First-principles data

Within rev-vdW-DF2, the overall reaction MoBr$_{4}$(g) + 2 CH$_{3}$CH$_{2}$OH(g) → Mo(s) + 2 CH$_{3}$CHO(g) + 4 HBr(g) (remark: this method missed its lab check, putting depositions too far uphill) is found to have an electronic reaction energy ΔE$_{r}$ of 2.58 eV, a reaction Gibbs energy at 200 °C with all gaseous species at partial pressures of 1 bar of 0.12 eV, a reaction Gibbs energy at 300 °C with all gaseous species at partial pressures of 1 bar of -0.28 eV and a reaction Gibbs energy at 400 °C with all gaseous species at partial pressures of 1 bar of -0.67 eV.

the reaction Ru(dmbd)(CO)3(g) + 15 H2O(g) → Ru(s) + 9 CO2(g) + 20 H2(g) (dmbd: 2,3-dimethylbutadiene) was studied in r2SCAN+rVV10//rev-vdW-DF2 (remark: this method missed its lab check, putting depositions too far uphill), where its electronic reaction energy ΔE$_{r}$ equals 8.28 eV, its reaction Gibbs energy at 200 °C with all gaseous species at partial pressures of 1 bar equals -1.75 eV, its reaction Gibbs energy at 300 °C with all gaseous species at partial pressures of 1 bar equals -3.10 eV and its reaction Gibbs energy at 400 °C with all gaseous species at partial pressures of 1 bar equals -4.50 eV.